Simulation summary

With DFT (PBEsol), we obtain for PtIrRaSe2O4 in C2, monoclinic a formation energy of -0.8 eV/atom.
Calculations on Al4GaInP2Sb4 in Cm, monoclinic with optB86b-vdW (remark: doubtful: it includes the strain energy of another functional's geometry) yield a formation energy of -0.2 eV/atom.
Calculations on Ga2InRh2La3 in Amm2, orthorhombic with DFT (PBEsol) yield a formation energy of -0.6 eV/atom.
With r2SCAN+rVV10, we obtain for Ta3Ru4Al in R-3m (remark: doubtful: it includes the strain energy of another functional's geometry) a formation energy of -0.6 eV/atom.
Calculations on VNbRbCsN4 in F-43m, cubic with r2SCAN meta-GGA yield a formation energy of -1.0 eV/atom.
With PET-OMAD-S (machine-learned potential), we obtain for Ag5NaAs2S8 in Pm, monoclinic a formation energy of -0.2 eV/atom.
Calculations on CaYAuGe in F-43m with DFT (PBEsol) yield a formation energy of -0.8 eV/atom.
Calculations on ordered Lu2Sn0.5Ge0.5Te in I-4, tetragonal with DFT-LDA (remark: doubtful: it includes the strain energy of another functional's geometry) yield a formation energy of -0.4 eV/atom.
With PET-OMAD-S (machine-learned potential), we obtain for ordered Zn0.2Cd0.4Hg0.4Se0.4Te0.6 in Cm, monoclinic a formation energy of -0.3 eV/atom.
Calculations on Ga2Ir3La3 in Cmcm, orthorhombic with HSE06 hybrid DFT (remark: doubtful: it includes the strain energy of another functional's geometry) yield a formation energy of -0.8 eV/atom.
With DFT-LDA, we obtain for In2Po5 in C2/m, monoclinic a formation energy of -0.1 eV/atom.
Calculations on ZrNiSi in P63mc with r2SCAN meta-GGA (remark: doubtful: it includes the strain energy of another functional's geometry) yield a formation energy of -0.9 eV/atom.
Calculations on Ag4Pt3Rh4Pd in Cm, monoclinic with MACE-MPA-0 (machine-learned potential) yield a formation energy of 0.1 eV/atom.
With DFT-LDA, we obtain for Ga3N2P in Imm2, orthorhombic (remark: doubtful: it includes the strain energy of another functional's geometry) a formation energy of -0.5 eV/atom.
With WC, we obtain for In4Al4PNAs6 in I-42m (remark: doubtful: it includes the strain energy of another functional's geometry) a formation energy of -0.3 eV/atom.
Calculations on CuPd2Pt6 in P-6m2, hexagonal with DFT (PBEsol) yield a formation energy of 0.0 eV/atom.
With r2SCAN meta-GGA, we obtain for Ti6C2N in P42/mnm, tetragonal a formation energy of -1.0 eV/atom.
Calculations on a sheet of InGeTe3 in P-31m (1 layer) with SG4 (remark: doubtful: it includes the strain energy of another functional's geometry) yield a formation energy of -0.1 eV/atom.
Calculations on Ag5In2Sn in Pmmm with DFT-LDA (remark: doubtful: it includes the strain energy of another functional's geometry) yield a formation energy of 0.0 eV/atom.
Calculations on PdRhAs in P4/nmm, tetragonal with PET-OMat-S (machine-learned potential) yield a formation energy of -0.4 eV/atom.
Calculations on Rh9Nb2Sc in P4/mmm, tetragonal with r2SCAN+SOC yield a formation energy of -0.6 eV/atom.
With MACE-MPA-0 (machine-learned potential), we obtain for MoMnFeGa in F-43m a formation energy of -0.1 eV/atom.
With DFT-LDA, we obtain for Sr3BiO6 in R-3 (remark: doubtful: it includes the strain energy of another functional's geometry) a formation energy of -2.3 eV/atom.
With DFT-LDA, we obtain for AuCo2Zr2 in P4/mbm, tetragonal (remark: doubtful: it includes the strain energy of another functional's geometry) a formation energy of -0.5 eV/atom.